Simulation summary

According to PBE+D3(BJ), a cubic CuTe(110) slab [Fm-3m, #225] (3.8 Å film) has a work function of 4.82 eV.
At the AM05 level, an orthorhombic SiC(100) slab [Ama2, #40] (4.3 Å film) shows a work function of 4.71 eV. Experiment gives SiC (phase not stated) a work function of 3.5 eV (effective Richardson value, thermionic emission).
According to DFT (r2SCAN), vanadium replacing Ta in a sheet of TaSe$_{2}$ (1 in 12) has a work function of 4.82 eV.
At the DFT (PBEsol) level, a hexagonal LaCu$_{2}$(10-11) slab [P6/mmm, #191] (5.3 Å film) shows a work function of 2.54 eV.
According to DFT (PBEsol), a beta-SbO$_{2}$(001) slab (11.7 Å film) has a work function of 6.36 eV.
At the DFT (PBEsol) level, a monoclinic Ru$_{2}$GaP(100) slab [P2$_{1}$, #4] (9.4 Å film) shows a work function of 4.68 eV.
According to DFT (PBE), a tetragonal Hf$_{2}$TiN$_{3}$(001) slab [I4/mmm, #139] (13.5 Å film) has a work function of 2.31 eV.
According to PW91, a monoclinic CoFe(010) slab [P2$_{1}$/m, #11] (16.0 Å film) has a work function of 4.82 eV.